underdense amorphous InGaZnO4 of density 5.53 g/cm³, O atom (bonded to 2 In and 1 Ga; 2.64 Å from the defect) at interstitial H (charge -1; as H on metal; nearest metals Zn at 1.7 Å, In at 1.9 Å, Zn at 2.9 Å, In at 2.9 Å and In at 3.4 Å) by DFT (r2SCAN) (remark: not checked against measurements; a learned potential made the glass; usually not the lowest form at this charge; without the cell's charged background, about 0.2 eV higher per unit of positive charge; with the core hole its sign may differ) => initial-state O 1s core-level binding energy shift relative to the O average in the defect-free film 0.11 eV, initial-state oxygen 1s core-electron binding energy minus that of the same atom without the defect -0.17 eV